orthorhombic YSc₂Ti₃Pt₃ [#38] | rev-vdW-DF2 (remark: doubtful: it includes the strain energy of another functional's geometry) | E_mix (ref. ScTiPt and YTiPt, both P6̄2m): 4.627 meV per atom